Calculated properties

1. CsRhSe2 (P-3m1): vdW-DF2 elastic constant C13 25.15 GPa, elastic constant C33 79.61 GPa, elastic constant C44 21.32 GPa, ν (Hill average) 0.271, longitudinal sound velocity vl (polycrystalline) 3.650 km s⁻¹, aggregate shear-wave velocity VS 2.044 km s⁻¹
2. IrCo2Fe13 (P4/mmm): r2SCAN elastic constant C13 154.5 GPa, elastic constant C33 276.8 GPa, elastic constant C44 118.9 GPa, largest atomic spin magnetic moment 2.888 μB, formation energy referenced to the P4/mmm phases of Fe13Ir3 and Fe13Co3 1.854 meV atom⁻¹, ν (Hill average) 0.299